Calculated properties

| compound | symmetry | case | method | remark | result |
|---|---|---|---|---|---|
| an O vacancy near the interface of amorphous HfO2 on amorphous InGaZnO4 | - | 1.8 Å into the amorphous HfO2 from interface 2, at a site bonded to 3 Hf, Fermi level at the VBM of amorphous InGaZnO4, against O2 molecules | HISS | one site in one model; the defect moves or rebonds away from this site; not converged with the cell's size; a lower structure may be missing; not checked against measurements | E_form(q = +2) -4.72 eV |
| α-quartz SiO2(0001) with 9.7 geminal silanols per nm² | - | ordered monolayer of the aminosilane C22H49NSi (O-H* + R-SiMe2(NMe2) → O-SiMe2R* + HNMe2, R = octadecyl) | rev-vdW-DF2 | this kind of calculation missed its lab check | surface density that minimises the energy per adsorbed molecule (1.95, 2.44 and 3.25 compared) 1.95 molecules/nm² |
| Sb in place of one N atom in the top plane of the TiN(100) surface | - | Sb moves off-site on relaxation | r²SCAN+rVV10 on rescaled rev-vdW-DF2 geometries | the same calculation in rev-vdW-DF2 missed its lab check on pure metals; reference state: run without spin, though it may be magnetic | E_seg (vs. equivalent site 4.3 Å deep, negative when this site is preferred) -10.36 eV |
| an isolated pair of neutral H and Kr atoms | - | lowest electronic state found, spin-unrestricted | scalar-relativistic r²SCAN | - | ⟨S²⟩ at 1.2 Å 0.75; ⟨S²⟩ at 1.3 Å 0.75; ⟨S²⟩ at 1.4 Å 0.75; ⟨S²⟩ at 1.5 Å 0.75; ⟨S²⟩ at 1.6 Å 0.75; ⟨S²⟩ at 1.8 Å 0.75 |
| antipolar orthorhombic (Pbca) Hf0.5Zr0.5O2 doped with 6.25 cat.% Be, charge-compensated by oxygen vacancies on 3.12% of the O sites | - | fully relaxed, single Hf15Zr15Be2O62 SQS | DFT-PBEsol | not checked against measurements | energy referenced to the polar Pca21 structure 6.1 meV per formula unit |
| a free-standing (001) film of 2 cation layers cut from polar orthorhombic (Pca21) HfO2 | - | polar axis c, with 1 × (OH⁻ added on the positive face and H⁺ added on the negative face) per 26 Å² cell | r²SCAN+rVV10 | not checked against measurements; sensitive to the arrangement of H; the k-mesh can miss a band edge | electron affinity from the bulk CBM at the positive polar surface 2.03 eV; χ (bulk CBM, P⁻ surface) 1.71 eV |
| clean tungsten (110) surface | - | bis(acetylacetonato)dioxomolybdenum adsorbed, in-plane cell area 1.48 nm² | r²SCAN+rVV10 | the adsorbed molecule has a nearly broken bond | shift in the slab cell's dipole moment caused by adsorption (positive end towards vacuum counted as positive) 1.08 e Å; work function change upon adsorption -1.31 eV; ΔZPE for adsorption -0.07 eV; ΔS_ads (harmonic, 250 °C, 1 bar) -267 J/(mol K) |
| a-In–Ga–Zn–O with cation ratio In:Ga:Zn = 5:1:6 | - | Zn atom (bonded to 4 O; 2.38 Å from the defect) at interstitial H (charge -1; as a hydroxyl; nearest metals Zn at 2.3 Å, Zn at 2.4 Å, In at 2.7 Å, In at 2.7 Å and In at 3.1 Å) | HSE06 on r²SCAN geometries | such values missed their lab check; a learned potential made the glass; metals trap two of the electrons, and in HSE06 such forms are almost never as stable as charge +1; includes a lasting rearrangement of the glass | ⁶⁷Zn quadrupolar coupling constant C_Q 19.2 MHz |
| Al2O3 (amorphous) on In2O3(001) (bixbyite) | - | Al atom (bonded to 4 O at 1.73 to 1.83 Å; 1.0 Å into the amorphous Al2O3 from the interface) in a stack | HSE06 ΔSCF | atoms' shifts narrowly missed their lab check; one small model of the interface; the frozen core made Al's shifts 12% off in test molecules | ΔE_B(Al 2p) referenced to the average line position inside the a-Al2O3 layer -0.23 eV |
| clean Si(001)-(2×1) with a subsurface Sb atom under the reaction site | - | reaction AsH3(g) → AsH2* + H* (dissociative adsorption) at the two atoms of one dimer (bare Si and bare Si), in-plane supercell area 2.36 nm² | rev-vdW-DF2//r²SCAN+rVV10 | not checked against measurements | reaction energy relative to the separated reactants -2.06 eV; reaction energy at the most stable site found, from separated reactants to product -2.17 eV |
| a free-standing (101) film of 8 cation layers cut from polar orthorhombic (Pca21) ZrO2 | - | polar axis c, with 3 HF taken up on each face per 37 Å² cell | r²SCAN+rVV10 | not checked against measurements | energy of the parent bulk crystal relative to the bulk monoclinic (P21/c) phase 34.8 meV per cation |
| wurtzite ZnO | P63mc | interstitial Pd | DFT-r2SCAN | - | Bader charge on Pd for defect charge state q = +3 1.02 e; Bader charge on Pd for defect charge state q = +1 0.37 e; Bader charge on Pd for defect charge state q = 0 0.00 e |